compound & symmetry & case & method & remark & formation energy [eV per atom] & experiment \\
\hline
α-B2O3 & P3121 & started as P3121 & PBEsol & - & -2.45 & formation enthalpy = -1272.8 kJ/mol (α (hexagonal), single crystal) \\
Mg2Pb2SSe3 & P3m1 & - & LDA & - & -0.77 & - \\
PtS6SnTi & R3 & - & rev-vdW-DF2 & - & -0.75 & - \\
NTa3Zn & Cmcm & - & r2SCAN & - & -0.62 & - \\
Fe4Ga5Ir & P4/mmm & - & OFR2 & doubtful: it includes the strain energy of another functional's geometry & -0.11 & - \\
Hf2O8SiTi & P2/m & - & MACE-MPA-0 (machine-learned potential) & - & -3.24 & - \\
CoFe7 & Fm-3m & - & PBEsol & doubtful & 0.06 & - \\
Ag2LaSi2Sr & Pmma & - & r2SCAN+rVV10 & doubtful: it includes the strain energy of another functional's geometry & -0.50 & - \\